Relaxed structures from a DFT study of these cases:
- a layer of atomic O on the Al-terminated RuAl(100) surface; 5.6 O atoms/nm²
- subsurface interstitial O under the Al-terminated RuAl(100) surface
- inward diffusion of O at the Al-terminated RuAl(100) surface
- outward diffusion of O at the Al-terminated RuAl(100) surface
- the transition state for diffusion of O into the Al-terminated RuAl(100) surface

They can include metastable forms, forms that only their symmetry keeps from distorting, and reference structures, such as a clean host or a free molecule. Many lattices were held, and may come from another functional. Learned potentials proposed many of the starting structures, and made any amorphous part.

A slab (40 Al, 4 O and 32 Ru atoms), relaxed in rev-vdW-DF2 with the first 24 atoms held:
76
Lattice="8.4615 0 0 0 8.4615 0 0 0 25.5" pbc="T T F"
Al 0 0 5.5
Al 4.231 0 5.5
Al 2.115 2.115 5.5
Al 6.346 2.115 5.5
Al 0 4.231 5.5
Al 4.231 4.231 5.5
Al 2.115 6.346 5.5
Al 6.346 6.346 5.5
Ru 2.115 0 6.996
Ru 6.346 0 6.996
Ru 0 2.115 6.996
Ru 4.231 2.115 6.996
Ru 2.115 4.231 6.996
Ru 6.346 4.231 6.996
Ru 0 6.346 6.996
Ru 4.231 6.346 6.996
Al 0 0 8.492
Al 4.231 0 8.492
Al 2.115 2.115 8.492
Al 6.346 2.115 8.492
Al 0 4.231 8.492
Al 4.231 4.231 8.492
Al 2.115 6.346 8.492
Al 6.346 6.346 8.492
Ru 0 2.115 9.99
Ru 4.23 2.115 9.984
Ru 2.114 4.233 9.988
Ru 6.345 4.23 9.979
Ru 0.003 6.35 9.986
Ru 4.231 6.346 9.99
Ru 2.114 8.461 9.992
Ru 6.349 8.46 9.988
Al 4.221 0.005 11.467
Al 2.121 2.106 11.467
Al 6.335 2.129 11.478
Al 4.244 4.219 11.478
Al 8.444 4.25 11.477
Al 6.365 6.329 11.477
Al 2.108 6.364 11.481
Al 0.018 8.454 11.481
Ru 2.114 4.225 12.932
Ru 6.34 8.46 12.932
Ru 2.13 0.015 13.04
Ru 0.004 2.119 12.957
Ru 4.214 2.099 12.997
Ru 6.349 4.233 12.968
Ru 0.006 6.353 12.991
Ru 4.235 6.351 12.957
Al 8.267 0.083 14.473
Al 6.419 2.082 14.467
Al 2.068 2.251 14.465
Al 0.019 4.184 14.478
Al 4.197 4.304 14.467
Al 2.199 6.152 14.473
Al 6.3 6.365 14.478
Al 4.366 8.415 14.465
Ru 1.998 8.344 15.586
Ru 4.262 2.147 15.839
Ru 0.019 6.366 15.806
Ru 6.34 4.225 15.887
Ru 0.117 2.099 16.166
Ru 2.071 4.204 16.236
Ru 4.215 6.464 16.165
Ru 6.319 8.417 16.237
O 3.003 0.888 16.909
Al 6.402 2.165 17.254
Al 4.279 4.287 17.254
Al 8.357 4.319 17.496
Al 6.434 6.242 17.497
Al 2.084 6.403 17.458
Al 0.056 8.43 17.459
Al 4.362 0.278 17.932
Al 2.389 2.247 17.93
O 1.252 7.598 18.452
O 7.461 5.346 18.634
O 3.682 1.571 19.046

A slab (40 Al, 4 O and 32 Ru atoms), relaxed in rev-vdW-DF2 with the first 24 atoms held:
76
Lattice="8.4615 0 0 0 8.4615 0 0 0 25.5" pbc="T T F"
Al 0 0 5.5
Al 4.231 0 5.5
Al 2.115 2.115 5.5
Al 6.346 2.115 5.5
Al 0 4.231 5.5
Al 4.231 4.231 5.5
Al 2.115 6.346 5.5
Al 6.346 6.346 5.5
Ru 2.115 0 6.996
Ru 6.346 0 6.996
Ru 0 2.115 6.996
Ru 4.231 2.115 6.996
Ru 2.115 4.231 6.996
Ru 6.346 4.231 6.996
Ru 0 6.346 6.996
Ru 4.231 6.346 6.996
Al 0 0 8.492
Al 4.231 0 8.492
Al 2.115 2.115 8.492
Al 6.346 2.115 8.492
Al 0 4.231 8.492
Al 4.231 4.231 8.492
Al 2.115 6.346 8.492
Al 6.346 6.346 8.492
Ru 2.112 0 9.991
Ru 0.001 2.112 9.987
Ru 4.23 2.112 9.987
Ru 2.111 4.232 9.986
Ru 6.35 4.231 9.987
Ru 0 6.35 9.991
Ru 4.23 6.35 9.987
Ru 6.35 8.46 9.987
Al 4.232 4.229 11.439
Al 4.225 0.003 11.46
Al 2.117 2.111 11.476
Al 6.346 2.116 11.477
Al 8.458 4.236 11.46
Al 6.351 6.344 11.477
Al 2.106 6.356 11.478
Al 0.005 8.457 11.48
Ru 2.11 0.002 12.986
Ru 0.003 2.113 12.971
Ru 4.23 2.073 12.969
Ru 2.071 4.236 12.972
Ru 6.388 4.231 12.971
Ru 4.226 6.391 12.973
Ru 8.459 6.351 12.986
Ru 6.348 8.459 12.971
Al 4.225 4.236 14.107
Al 8.404 0.058 14.516
Al 6.393 2.069 14.464
Al 2.083 2.158 14.468
Al 0.019 4.173 14.513
Al 2.143 6.319 14.469
Al 6.304 6.38 14.469
Al 4.29 8.443 14.513
Ru 2.141 0.015 15.835
Ru 8.447 6.322 15.836
Ru 4.241 2.125 15.943
Ru 6.338 4.222 15.941
O 4.181 4.281 15.901
Ru 0.044 2.145 16.177
Ru 2.076 4.259 16.224
Ru 4.203 6.385 16.225
Ru 6.317 8.417 16.177
Al 6.354 2.107 17.328
Al 0.045 8.418 17.406
Al 4.169 0.103 17.52
Al 2.159 2.034 17.53
Al 8.362 4.291 17.519
Al 6.427 6.304 17.531
Al 2 6.464 17.478
Al 4.23 4.23 17.793
O 0.993 7.444 18.534
O 3.203 1.102 18.616
O 7.335 5.234 18.612

A slab (40 Al, 4 O and 32 Ru atoms), relaxed in rev-vdW-DF2 with the first 24 atoms held:
76
Lattice="8.4615 0 0 0 8.4615 0 0 0 25.5" pbc="T T F"
Al 0 0 5.5
Al 4.231 0 5.5
Al 2.115 2.115 5.5
Al 6.346 2.115 5.5
Al 0 4.231 5.5
Al 4.231 4.231 5.5
Al 2.115 6.346 5.5
Al 6.346 6.346 5.5
Ru 2.115 0 6.996
Ru 6.346 0 6.996
Ru 0 2.115 6.996
Ru 4.231 2.115 6.996
Ru 2.115 4.231 6.996
Ru 6.346 4.231 6.996
Ru 0 6.346 6.996
Ru 4.231 6.346 6.996
Al 0 0 8.492
Al 4.231 0 8.492
Al 2.115 2.115 8.492
Al 6.346 2.115 8.492
Al 0 4.231 8.492
Al 4.231 4.231 8.492
Al 2.115 6.346 8.492
Al 6.346 6.346 8.492
Ru 2.144 0.001 9.994
Ru 6.322 0 9.994
Ru 0 2.139 9.994
Ru 4.231 2.125 9.997
Ru 2.122 4.231 9.998
Ru 6.336 4.23 9.998
Ru 4.23 6.339 9.998
Ru 8.46 6.317 9.994
Al 0.007 8.455 11.208
Al 4.234 0.011 11.486
Al 2.138 2.13 11.487
Al 6.322 2.14 11.493
Al 4.234 4.228 11.539
Al 8.449 4.227 11.487
Al 2.124 6.337 11.483
Al 6.331 6.322 11.488
Ru 2.179 0.007 13.029
Ru 6.318 0.002 13.02
Ru 4.226 2.093 13.028
Ru 8.46 2.143 13.02
Ru 2.079 4.238 13.011
Ru 6.367 4.235 13.033
Ru 8.454 6.281 13.03
Ru 4.222 6.382 13.012
O 0.035 8.427 13.03
Al 6.358 2.103 14.541
Al 4.177 4.284 14.503
Al 2.095 2.196 14.563
Al 0.016 4.171 14.567
Al 2.17 6.291 14.561
Al 6.266 6.37 14.563
Al 4.292 8.448 14.567
Al 8.37 0.093 14.854
Ru 2.131 0.017 15.898
Ru 8.445 6.332 15.899
Ru 4.228 2.144 15.957
Ru 6.321 4.237 15.954
Ru 2.048 4.256 16.214
Ru 4.205 6.412 16.214
Ru 0.034 2.135 16.254
Ru 6.326 8.426 16.252
Al 6.314 2.144 17.345
Al 4.215 4.243 17.323
Al 2.188 2.082 17.547
Al 6.373 6.279 17.544
Al 2.05 6.411 17.5
Al 4.163 0.098 17.563
Al 8.369 4.293 17.562
Al 0.038 8.424 17.561
O 3.192 1.113 18.642
O 7.264 5.188 18.622
O 1.014 7.361 18.569

A slab (40 Al, 4 O and 32 Ru atoms), relaxed in rev-vdW-DF2 with the first 24 atoms held:
76
Lattice="8.4615 0 0 0 8.4615 0 0 0 25.5" pbc="T T F"
Al 0 0 5.5
Al 4.231 0 5.5
Al 2.115 2.115 5.5
Al 6.346 2.115 5.5
Al 0 4.231 5.5
Al 4.231 4.231 5.5
Al 2.115 6.346 5.5
Al 6.346 6.346 5.5
Ru 2.115 0 6.996
Ru 6.346 0 6.996
Ru 0 2.115 6.996
Ru 4.231 2.115 6.996
Ru 2.115 4.231 6.996
Ru 6.346 4.231 6.996
Ru 0 6.346 6.996
Ru 4.231 6.346 6.996
Al 0 0 8.492
Al 4.231 0 8.492
Al 2.115 2.115 8.492
Al 6.346 2.115 8.492
Al 0 4.231 8.492
Al 4.231 4.231 8.492
Al 2.115 6.346 8.492
Al 6.346 6.346 8.492
Ru 0.005 2.117 9.999
Ru 4.237 2.111 9.982
Ru 2.111 4.229 9.999
Ru 6.34 4.235 9.983
Ru 4.231 6.35 9.983
Ru 8.457 6.352 9.988
Ru 2.12 8.456 9.988
Ru 6.345 8.458 9.983
Al 0.003 0.004 11.467
Al 2.147 2.083 11.466
Al 6.355 2.114 11.461
Al 4.222 4.234 11.462
Al 8.429 4.263 11.467
Al 2.111 6.342 11.468
Al 6.339 6.35 11.485
Al 4.236 8.456 11.484
Ru 0 2.116 12.945
Ru 4.27 2.121 12.95
Ru 2.114 4.23 12.946
Ru 6.359 0.007 12.979
Ru 6.306 4.224 12.957
Ru 4.216 6.34 12.981
Ru -0.001 6.383 12.969
Ru 2.114 8.424 12.968
Al 2.337 1.921 14.436
Al 8.244 4.429 14.439
Al 8.434 0.031 14.496
Al 6.364 2.09 14.484
Al 4.21 4.256 14.483
Al 2.141 6.315 14.496
Al 6.272 6.39 14.506
Al 4.307 8.421 14.505
O 1.055 3.17 14.625
Ru 4.265 2.129 15.946
Ru 6.313 4.223 15.94
Ru 8.455 6.373 15.893
Ru 2.123 8.439 15.888
Ru 2.061 4.25 16.249
Ru 4.198 6.382 16.172
Ru 6.375 8.422 16.172
Ru 0.044 2.095 16.252
Al 6.335 2.126 17.316
Al 4.229 4.215 17.315
Al 4.203 0.066 17.507
Al 2.245 2.018 17.525
Al 8.334 4.323 17.525
Al 6.36 6.286 17.505
Al 2.059 6.386 17.497
Al 0.053 8.422 17.497
O 0.97 7.319 18.523
O 3.193 1.007 18.628
O 7.233 5.195 18.607

A slab (40 Al, 4 O and 32 Ru atoms), relaxed in rev-vdW-DF2 with the first 24 atoms held:
76
Lattice="8.4615 0 0 0 8.4615 0 0 0 25.5" pbc="T T F"
Al 0 0 5.5
Al 4.231 0 5.5
Al 2.115 2.115 5.5
Al 6.346 2.115 5.5
Al 0 4.231 5.5
Al 4.231 4.231 5.5
Al 2.115 6.346 5.5
Al 6.346 6.346 5.5
Ru 2.115 0 6.996
Ru 6.346 0 6.996
Ru 0 2.115 6.996
Ru 4.231 2.115 6.996
Ru 2.115 4.231 6.996
Ru 6.346 4.231 6.996
Ru 0 6.346 6.996
Ru 4.231 6.346 6.996
Al 0 0 8.492
Al 4.231 0 8.492
Al 2.115 2.115 8.492
Al 6.346 2.115 8.492
Al 0 4.231 8.492
Al 4.231 4.231 8.492
Al 2.115 6.346 8.492
Al 6.346 6.346 8.492
Ru 2.115 0 10.006
Ru 0.002 2.12 9.979
Ru 4.231 2.116 10.012
Ru 2.107 4.231 9.98
Ru 6.35 4.234 9.983
Ru 0 6.346 9.989
Ru 4.235 6.348 9.979
Ru 6.347 8.454 9.98
Al 8.443 0.001 11.466
Al 2.088 2.134 11.465
Al 6.379 2.108 11.451
Al 8.443 4.243 11.49
Al 4.224 4.264 11.451
Al 2.117 6.327 11.465
Al 6.358 6.328 11.49
Al 4.249 8.434 11.465
Ru 4.287 2.171 12.903
Ru 2.076 8.422 12.931
Ru 6.345 0 12.972
Ru 8.453 2.116 12.975
Ru 2.116 4.23 12.972
Ru 6.314 4.198 12.99
Ru 4.231 6.337 12.975
Ru 0.019 6.365 12.982
O 3.219 1.103 14.367
Al 8.378 0.046 14.491
Al 6.413 2.073 14.5
Al 8.443 4.226 14.487
Al 4.188 4.298 14.5
Al 2.161 6.263 14.491
Al 6.341 6.327 14.487
Al 1.89 2.339 14.555
Al 4.454 8.236 14.554
Ru 2.047 8.394 15.847
Ru 6.339 4.224 15.929
Ru 0.006 6.353 15.873
Ru 4.288 2.173 15.955
Ru 0.024 2.085 16.193
Ru 2.058 4.24 16.179
Ru 4.2 6.371 16.194
Ru 6.355 8.404 16.178
Al 6.331 2.09 17.316
Al 4.205 4.216 17.316
Al 4.143 0.079 17.517
Al 2.194 2.029 17.516
Al 8.394 4.256 17.47
Al 6.371 6.279 17.47
Al 2.032 6.413 17.481
Al 0.066 8.379 17.481
O 6.994 4.878 18.406
O 0.739 7.086 18.51
O 3.097 0.983 18.635

A slab (40 Al, 4 O and 32 Ru atoms), relaxed in rev-vdW-DF2 with the first 24 atoms held:
76
Lattice="8.4615 0 0 0 8.4615 0 0 0 25.5" pbc="T T F"
Al 0 0 5.5
Al 4.231 0 5.5
Al 2.115 2.115 5.5
Al 6.346 2.115 5.5
Al 0 4.231 5.5
Al 4.231 4.231 5.5
Al 2.115 6.346 5.5
Al 6.346 6.346 5.5
Ru 2.115 0 6.996
Ru 6.346 0 6.996
Ru 0 2.115 6.996
Ru 4.231 2.115 6.996
Ru 2.115 4.231 6.996
Ru 6.346 4.231 6.996
Ru 0 6.346 6.996
Ru 4.231 6.346 6.996
Al 0 0 8.492
Al 4.231 0 8.492
Al 2.115 2.115 8.492
Al 6.346 2.115 8.492
Al 0 4.231 8.492
Al 4.231 4.231 8.492
Al 2.115 6.346 8.492
Al 6.346 6.346 8.492
Ru 2.116 0.001 9.986
Ru 6.339 0.001 9.984
Ru 0.006 2.115 9.981
Ru 4.229 2.114 9.985
Ru 2.116 4.224 9.984
Ru 6.35 4.234 9.991
Ru 0.001 6.347 10.012
Ru 4.23 6.353 9.981
Al 4.211 0.009 11.487
Al 8.454 0.017 11.458
Al 2.125 2.096 11.487
Al 6.355 2.115 11.46
Al 0.01 4.21 11.475
Al 4.23 4.239 11.46
Al 2.132 6.339 11.458
Al 6.325 6.357 11.475
Ru 6.312 4.197 12.95
Ru 0.045 6.391 12.945
Ru 6.342 0.009 12.969
Ru 0.001 2.098 12.971
Ru 4.254 2.139 12.954
Ru 2.124 4.227 12.969
Ru 4.213 6.347 12.971
Ru 2.081 8.427 12.986
Al 4.222 0.031 14.472
Al 8.388 0.062 14.514
Al 2.146 2.107 14.472
Al 6.388 2.05 14.48
Al 0.222 3.994 14.521
Al 4.165 4.272 14.48
O 7.478 5.362 14.515
Al 2.177 6.273 14.514
Al 6.109 6.568 14.521
Ru 2.098 8.444 15.845
Ru 4.254 2.138 15.922
Ru 6.299 4.184 15.906
Ru 0.059 6.405 16.005
Ru 0.039 2.113 16.163
Ru 2.071 4.209 16.182
Ru 4.228 6.384 16.163
Ru 6.324 8.417 16.182
Al 6.325 2.128 17.287
Al 4.243 4.209 17.287
Al 4.141 0.089 17.473
Al 8.414 0.071 17.454
Al 2.204 2.025 17.473
Al 8.361 4.255 17.545
Al 6.371 6.246 17.545
Al 2.186 6.299 17.454
O 0.756 7.102 18.117
O 2.97 0.854 18.578
O 7.206 5.091 18.618

A slab (40 Al, 4 O and 32 Ru atoms), relaxed in rev-vdW-DF2 with the first 24 atoms held:
76
Lattice="8.4615 0 0 0 8.4615 0 0 0 25.5" pbc="T T F"
Al 0 0 5.5
Al 4.231 0 5.5
Al 2.115 2.115 5.5
Al 6.346 2.115 5.5
Al 0 4.231 5.5
Al 4.231 4.231 5.5
Al 2.115 6.346 5.5
Al 6.346 6.346 5.5
Ru 2.115 0 6.996
Ru 6.346 0 6.996
Ru 0 2.115 6.996
Ru 4.231 2.115 6.996
Ru 2.115 4.231 6.996
Ru 6.346 4.231 6.996
Ru 0 6.346 6.996
Ru 4.231 6.346 6.996
Al 0 0 8.492
Al 4.231 0 8.492
Al 2.115 2.115 8.492
Al 6.346 2.115 8.492
Al 0 4.231 8.492
Al 4.231 4.231 8.492
Al 2.115 6.346 8.492
Al 6.346 6.346 8.492
Ru 6.35 0.003 10
Ru 4.225 2.121 9.983
Ru 8.459 2.112 9.999
Ru 2.114 4.233 9.984
Ru 6.341 4.237 9.984
Ru 0.005 6.34 9.987
Ru 4.228 6.347 9.983
Ru 2.122 8.457 9.986
Al 4.237 0.005 11.467
Al 2.107 2.113 11.466
Al 6.318 2.145 11.466
Al 4.218 4.244 11.482
Al 8.456 4.224 11.468
Al 2.121 6.34 11.487
Al 6.348 6.352 11.466
Al 0.034 8.429 11.466
Ru 6.351 0.002 12.948
Ru 2.152 0.002 12.962
Ru 4.193 2.122 12.951
Ru 8.46 2.109 12.951
Ru 2.096 4.219 12.984
Ru 6.34 4.268 12.954
Ru 8.46 6.309 12.963
Ru 4.242 6.365 12.985
Al 6.137 2.321 14.429
Al 0.201 8.26 14.439
Al 4.267 0.001 14.489
Al 2.108 2.148 14.496
Al 0 4.196 14.49
Al 4.166 4.295 14.492
Al 2.181 6.281 14.511
Al 6.314 6.355 14.496
O 7.399 1.055 14.658
Ru 2.156 0.009 15.885
Ru 4.214 2.128 15.945
Ru 6.335 4.248 15.942
Ru 8.453 6.308 15.887
Ru 2.039 4.22 16.177
Ru 4.241 6.421 16.176
Ru 0.062 2.112 16.26
Ru 6.349 8.398 16.261
Al 6.287 2.172 17.318
Al 4.212 4.247 17.284
Al 4.187 0.096 17.545
Al 2.199 2.053 17.546
Al 8.367 4.272 17.545
Al 6.403 6.263 17.545
Al 2.087 6.375 17.461
Al 0.111 8.354 17.483
O 1.074 7.333 18.548
O 3.24 1.123 18.641
O 7.298 5.182 18.631

A slab (40 Al, 4 O and 32 Ru atoms), relaxed in rev-vdW-DF2 with the first 24 atoms held:
76
Lattice="8.4615 0 0 0 8.4615 0 0 0 25.5" pbc="T T F"
Al 0 0 5.5
Al 4.231 0 5.5
Al 2.115 2.115 5.5
Al 6.346 2.115 5.5
Al 0 4.231 5.5
Al 4.231 4.231 5.5
Al 2.115 6.346 5.5
Al 6.346 6.346 5.5
Ru 2.115 0 6.996
Ru 6.346 0 6.996
Ru 0 2.115 6.996
Ru 4.231 2.115 6.996
Ru 2.115 4.231 6.996
Ru 6.346 4.231 6.996
Ru 0 6.346 6.996
Ru 4.231 6.346 6.996
Al 0 0 8.492
Al 4.231 0 8.492
Al 2.115 2.115 8.492
Al 6.346 2.115 8.492
Al 0 4.231 8.492
Al 4.231 4.231 8.492
Al 2.115 6.346 8.492
Al 6.346 6.346 8.492
Ru 2.115 0 9.992
Ru 0.003 2.116 9.989
Ru 4.229 2.113 9.981
Ru 2.112 4.231 9.99
Ru 6.348 4.232 9.98
Ru -0.001 6.345 9.994
Ru 4.231 6.349 9.989
Ru 6.346 8.458 9.99
Al 4.213 0.014 11.477
Al 2.13 2.097 11.477
Al 6.332 2.131 11.477
Al 4.247 4.217 11.477
Al 8.44 4.247 11.482
Al 6.362 6.324 11.482
Al 2.102 6.362 11.469
Al 0.016 8.447 11.469
Ru 0.006 2.102 12.942
Ru 2.109 4.244 12.93
Ru 4.218 6.351 12.942
Ru 6.36 8.454 12.93
Ru 4.23 2.113 12.973
Ru 6.341 4.225 12.981
Ru 0.013 6.358 13.061
Ru 2.1 8.446 13.061
Al 8.325 0.117 14.482
Al 6.373 2.092 14.463
Al 2.086 2.324 14.473
Al 0.023 4.056 14.476
Al 4.208 4.257 14.463
Al 2.234 6.209 14.482
Al 6.172 6.368 14.475
Al 4.44 8.432 14.474
Ru 2.255 0.139 15.593
Ru 8.354 6.238 15.659
Ru 4.232 2.116 15.906
Ru 6.36 4.243 15.907
Ru 0.077 2.038 16.197
Ru 2.027 4.297 16.216
Ru 4.155 6.422 16.198
Ru 6.414 8.371 16.217
O 1.107 7.452 16.689
Al 6.341 2.106 17.247
Al 4.222 4.224 17.247
Al 4.207 0.073 17.508
Al 2.189 2.092 17.507
Al 8.395 4.191 17.508
Al 6.308 6.278 17.509
Al 1.995 6.366 17.846
Al 0.021 8.338 17.847
O 7.129 5.011 18.443
O 3.111 0.996 18.543
O 0.896 7.239 18.999

A slab (40 Al, 4 O and 32 Ru atoms), relaxed in rev-vdW-DF2 with the first 24 atoms held:
76
Lattice="8.4615 0 0 0 8.4615 0 0 0 25.5" pbc="T T F"
Al 0 0 5.5
Al 4.231 0 5.5
Al 2.115 2.115 5.5
Al 6.346 2.115 5.5
Al 0 4.231 5.5
Al 4.231 4.231 5.5
Al 2.115 6.346 5.5
Al 6.346 6.346 5.5
Ru 2.115 0 6.996
Ru 6.346 0 6.996
Ru 0 2.115 6.996
Ru 4.231 2.115 6.996
Ru 2.115 4.231 6.996
Ru 6.346 4.231 6.996
Ru 0 6.346 6.996
Ru 4.231 6.346 6.996
Al 0 0 8.492
Al 4.231 0 8.492
Al 2.115 2.115 8.492
Al 6.346 2.115 8.492
Al 0 4.231 8.492
Al 4.231 4.231 8.492
Al 2.115 6.346 8.492
Al 6.346 6.346 8.492
Ru 2.114 -0.001 9.994
Ru 6.344 0 9.987
Ru 0.002 2.115 9.986
Ru 4.231 2.116 9.989
Ru 2.114 4.231 9.989
Ru 6.347 4.233 9.991
Ru 0.001 6.346 9.992
Ru 4.23 6.347 9.988
Al 4.22 0 11.476
Al 2.117 2.112 11.476
Al 6.349 2.121 11.475
Al 4.232 4.231 11.476
Al 8.457 4.233 11.48
Al 2.113 6.346 11.481
Al 6.35 6.343 11.479
Al 8.459 8.457 11.478
Ru 6.337 0.003 12.972
Ru 4.235 2.107 12.959
Ru 8.46 2.109 12.962
Ru 2.119 4.226 12.961
Ru 6.337 4.231 12.981
Ru 8.454 6.349 12.986
Ru 4.24 6.354 12.969
Ru 2.104 8.457 12.982
Al 2.109 2.139 14.445
Al 6.383 2.107 14.45
Al 0.01 4.209 14.436
Al 4.22 4.266 14.446
Al 2.152 6.309 14.439
Al 8.404 0.038 14.464
Al 6.317 6.371 14.477
Al 4.254 8.446 14.461
Ru 2.105 8.448 15.816
Ru 4.25 2.132 15.912
Ru 2.072 4.226 15.918
Ru 6.389 4.252 15.901
Ru 0.032 6.352 15.865
Ru 0.049 2.149 16.106
Ru 6.313 8.422 16.099
Ru 4.157 6.388 16.16
Al 6.339 2.113 17.239
Al 4.246 4.204 17.206
Al 8.448 0.036 17.343
Al 2.177 2.065 17.43
Al 6.349 6.311 17.402
Al 4.117 0.082 17.457
Al 0 4.219 17.587
Al 2.104 6.191 17.606
O 0.691 7.111 18.169
O 1.669 4.511 18.25
O 6.982 4.914 18.324
O 2.912 0.861 18.516

A slab (40 Al, 4 O and 32 Ru atoms), relaxed in rev-vdW-DF2 with the first 24 atoms held:
76
Lattice="8.4615 0 0 0 8.4615 0 0 0 25.5" pbc="T T F"
Al 0 0 5.5
Al 4.231 0 5.5
Al 2.115 2.115 5.5
Al 6.346 2.115 5.5
Al 0 4.231 5.5
Al 4.231 4.231 5.5
Al 2.115 6.346 5.5
Al 6.346 6.346 5.5
Ru 2.115 0 6.996
Ru 6.346 0 6.996
Ru 0 2.115 6.996
Ru 4.231 2.115 6.996
Ru 2.115 4.231 6.996
Ru 6.346 4.231 6.996
Ru 0 6.346 6.996
Ru 4.231 6.346 6.996
Al 0 0 8.492
Al 4.231 0 8.492
Al 2.115 2.115 8.492
Al 6.346 2.115 8.492
Al 0 4.231 8.492
Al 4.231 4.231 8.492
Al 2.115 6.346 8.492
Al 6.346 6.346 8.492
Ru 6.35 0.002 9.999
Ru 4.226 2.121 9.983
Ru 8.459 2.112 10
Ru 2.115 4.233 9.983
Ru 6.342 4.236 9.984
Ru 0.004 6.34 9.987
Ru 4.228 6.347 9.983
Ru 2.122 8.456 9.986
Al 4.238 0.002 11.466
Al 2.107 2.112 11.465
Al 6.32 2.146 11.467
Al 4.22 4.245 11.482
Al 8.456 4.224 11.469
Al 2.121 6.339 11.487
Al 6.346 6.351 11.467
Al 0.033 8.429 11.467
Ru 6.353 0.001 12.947
Ru 4.194 2.119 12.947
Ru 2.153 0 12.96
Ru 0 2.111 12.954
Ru 2.098 4.218 12.983
Ru 6.34 4.267 12.96
Ru 8.458 6.308 12.964
Ru 4.24 6.364 12.986
Al 6.138 2.319 14.426
Al 0.201 8.26 14.434
Al 4.27 0.001 14.487
Al 2.113 2.146 14.494
Al 0.003 4.203 14.49
Al 4.168 4.292 14.491
Al 2.178 6.279 14.509
Al 6.316 6.358 14.497
O 7.403 1.058 14.661
Ru 2.158 0.008 15.882
Ru 6.34 4.25 15.94
Ru 8.455 6.314 15.895
Ru 4.219 2.129 15.951
Ru 2.037 4.214 16.17
Ru 4.24 6.415 16.174
Ru 0.059 2.111 16.259
Ru 6.348 8.395 16.263
Al 6.281 2.168 17.32
Al 4.206 4.24 17.282
Al 4.182 0.095 17.546
Al 2.204 2.042 17.543
Al 8.375 4.267 17.536
Al 6.393 6.269 17.542
Al 2.092 6.369 17.453
Al 0.115 8.356 17.48
O 0.953 7.203 18.521
O 3.14 1.017 18.649
O 7.194 5.077 18.591

A slab (40 Al, 4 O and 32 Ru atoms), relaxed in rev-vdW-DF2 with the first 24 atoms held:
76
Lattice="8.4615 0 0 0 8.4615 0 0 0 25.5" pbc="T T F"
Al 0 0 5.5
Al 4.231 0 5.5
Al 2.115 2.115 5.5
Al 6.346 2.115 5.5
Al 0 4.231 5.5
Al 4.231 4.231 5.5
Al 2.115 6.346 5.5
Al 6.346 6.346 5.5
Ru 2.115 0 6.996
Ru 6.346 0 6.996
Ru 0 2.115 6.996
Ru 4.231 2.115 6.996
Ru 2.115 4.231 6.996
Ru 6.346 4.231 6.996
Ru 0 6.346 6.996
Ru 4.231 6.346 6.996
Al 0 0 8.492
Al 4.231 0 8.492
Al 2.115 2.115 8.492
Al 6.346 2.115 8.492
Al 0 4.231 8.492
Al 4.231 4.231 8.492
Al 2.115 6.346 8.492
Al 6.346 6.346 8.492
Ru 2.142 0.002 9.992
Ru 6.322 0 9.994
Ru 0 2.14 9.994
Ru 4.232 2.126 9.997
Ru 2.122 4.231 9.999
Ru 6.336 4.23 9.998
Ru 4.23 6.339 9.999
Ru 8.46 6.318 9.995
Al 0.005 8.456 11.207
Al 4.231 0.01 11.484
Al 2.139 2.129 11.487
Al 6.325 2.14 11.492
Al 4.235 4.229 11.54
Al 8.448 4.228 11.487
Al 2.124 6.337 11.484
Al 6.33 6.32 11.489
Ru 2.178 0.006 13.029
Ru 6.317 0.001 13.018
Ru 0.001 2.144 13.021
Ru 4.226 2.092 13.024
Ru 2.079 4.239 13.011
Ru 6.367 4.234 13.037
Ru 8.454 6.282 13.031
Ru 4.221 6.384 13.013
O 0.031 8.431 13.03
Al 6.36 2.104 14.541
Al 4.177 4.284 14.503
Al 2.1 2.195 14.562
Al 0.018 4.176 14.567
Al 2.168 6.293 14.561
Al 6.269 6.371 14.563
Al 4.29 8.452 14.566
Al 8.372 0.092 14.854
Ru 2.132 0.019 15.9
Ru 8.445 6.334 15.905
Ru 4.232 2.149 15.962
Ru 6.325 4.24 15.955
Ru 2.047 4.255 16.211
Ru 4.204 6.41 16.213
Ru 6.325 8.426 16.248
Ru 0.033 2.135 16.252
Al 6.313 2.142 17.345
Al 4.212 4.242 17.324
Al 2.193 2.077 17.545
Al 6.366 6.286 17.54
Al 2.053 6.409 17.497
Al 4.161 0.101 17.56
Al 8.374 4.29 17.559
Al 0.035 8.428 17.558
O 3.124 1.044 18.646
O 7.19 5.116 18.594
O 0.937 7.285 18.551
